compound	case	theory	remark	result
α-cristobalite SiO$_2$(101) slab with 4.9 single Si–OH groups per square nanometer of surface	reaction O-Zr(C5H5)(NMe2)2* + NH3 → O-Zr(NH2)(NMe2)2* + CpH (co-reactant's ligand exchange; following O-H* + ZrCp(NMe2)3 → O-Zr(C5H5)(NMe2)2* + HNMe2; the grafted Zr is bonded to one O of the surface), simulation box cross-sectional area: 1.63 nm2	transition-state theory on rev-vdW-DF2//r2SCAN+rVV10	r2SCAN+rVV10 missed its lab check on barriers; a barrierless path may exist; a higher saddle may lie on the way; the products lie above the transition state	log10 of the rate constant of crossing the barrier in s⁻¹ (from the adsorbed state, 300 °C) 1.2; log10 of the rate constant of crossing the barrier in s⁻¹ (from the adsorbed state, 400 °C) 3.0
amorphous In-Ga mixed oxide with a molar In-to-Ga ratio of 1:2	mean spectrum of 8 random O atoms, defect-free, melt-quenched sample 4, broadened by 1 eV, energy scale aligned to the experimental peak of ZnO	LAK with a full core hole on r2SCAN geometries	not checked against measurements; a learned potential made the glass	peak cross-section of the O K-edge absorption (the only peak) 1.01 Mb
θ-Al$_2$O$_3$	vacancy-S pair (V$_{O}$–S$_{O}$), lowest-energy structure on the migration pathway	DFT-HSE06	not checked against measurements	relaxation volume (charge 0) 7.9 Å³
gas-phase dissociation Cu(acac)(py)⁻ → Cu(py)⁻ (as loosely held pieces) + acac	acac: acetylacetonato, py: pyridine	ωB97M-V//ωB97X-D3(BJ)	not checked against measurements	dissociation energy at 0 K 3.66 eV
w-AlN(0001) capacitor (Pt(111) electrodes, shorted, V = 0)	8 cation planes thick, fcc Pt strained to fit the film, abrupt single-domain model, with 2/3 N added for each outermost cation at its top interface, polarized away from the top interface, planes counted from the interface that the polarization points away from	r2SCAN+rVV10	not checked against measurements; an electrode reconstructed	out-of-plane polar cation-anion offset in cation plane 1 0.58 Å; out-of-plane polar cation-anion offset in cation plane 2 0.58 Å; out-of-plane polar cation-anion offset in cation plane 3 0.58 Å; out-of-plane polar cation-anion offset in cation plane 4 0.58 Å; out-of-plane polar cation-anion offset in cation plane 5 0.58 Å; out-of-plane polar cation-anion offset in cation plane 6 0.58 Å
the reaction HCl* → Cl* + H* on Si-terminated NbSi2(10-12) precovered with 9.1 Cl per nm²	1.53 nm² cell	optB88-vdW//rev-vdW-DF2	the same calculation in rev-vdW-DF2 missed its lab check on clean surfaces' barriers; the surface itself rearranges; the layer rearranges into a higher form than its reference, and a lower one may exist; the layer rearranges into a lower form than its reference; the layer has a lower arrangement that the search missed; counts from the reactant's rearranged layer; the search may have missed a lower arrangement of the layer; may include a further rebuilding of the surface	reverse activation barrier from the separately adsorbed products 2.17 eV
H-elimination step cyclo[CCCHCH(O)CHCH]* → cyclo[CCCHCCH(O)CH]* + H* on an Ir(100) slab	-	harmonic transition-state theory on r2SCAN+rVV10//rev-vdW-DF2	the same calculation in rev-vdW-DF2 missed its lab check on barriers	log10 of the forward rate constant in s⁻¹ (200 °C) -0.4; log10 of the forward rate constant in s⁻¹ (300 °C) 2.0; log10 of the forward rate constant in s⁻¹ (400 °C) 3.7; log10 of the backward rate constant in s⁻¹ (300 °C, per site at unit coverages) 8.5
amorphous In-Ga oxide (In:Ga = 1:1)	In atom (bonded to 5 O and 1 H; to 5 O without the defect; 1.94 Å from the defect) at an O vacancy holding two H (charge 0; as two H on metals; the missing O was bonded to 2 In and 2 Ga; nearest metals Ga at 2.2 Å, Ga at 2.2 Å, In at 2.3 Å, In at 2.8 Å and In at 3.4 Å)	HSE06 on r2SCAN geometries	such values missed their lab check, which had only other elements; a learned potential made the glass; the sign means little, as η is near 1	quadrupole coupling C_Q of ¹¹⁵In -132 MHz
clean (110) facet of In$_{0.5}$Ga$_{0.5}$As	etch step *GaBr2 + HBr(g) → *GaBr2-Br + H (on 1 As), where Br is shared with In (HBr splitting its H-Br bond; once the site has reacted with 2 HBr), simulation box with 1.46 nm² in-plane area	r2SCAN+rVV10	the alloy is an ordered stand-in	zero-point correction to the adsorption energy before reaction 0.04 eV; zero-point correction to the reaction energy (from the separated reactants to the product) 0.05 eV
amorphous In-Ga-Zn-O (In:Ga:Zn = 1:4:1)	O atom (bonded to 2 In and 1 Zn; 3.62 Å from the defect) at interstitial H (charge +1; as a hydroxyl; nearest metals Ga at 2.3 Å, Zn at 2.3 Å, Ga at 2.4 Å, Ga at 2.5 Å and In at 2.8 Å)	LAK on r2SCAN geometries	such values missed their lab check; a learned potential made the glass	quadrupole coupling C_Q of ¹⁷O 4.61 MHz
rutile O$_2$Sn	Tc replacing Sn, charge +2, spin 1/2, about D2h symmetry, nucleus: O with 3 Sn at 2.04 to 2.07 Å, 5.67 Å from the atom with the most spin, mean of 4 alike	r2SCAN on HSE06 geometries	in a test radical the isotropic part was over 25% off the all-electron value	isotropic ¹⁷O hyperfine coupling a -0.68 MHz; axial ¹⁷O hyperfine coupling b (A∥ = a + 2b) -0.26 MHz
reaction Ru(EtCp)2* → Ru(EtCp)* + (EtCp)* on Al-terminated RuAl(100) precovered with 2.5 CH3 per nm²	slab area 1.61 × 10⁻¹⁴ cm² per cell	rev-vdW-DF2	the saddle has no imaginary mode on a rigid slab; DFT didn't follow the whole path	Ru-C distance in the transition state (breaking bond) 2.81 Å; net Bader charge on the adsorbate in the transition state -1.48 e; zero-point correction to the forward barrier -0.15 eV